First-principles data

r2SCAN+D3(BJ) run on AlGaS2F2 (space group Pm) finished: volume = 19.0 Å³ per atom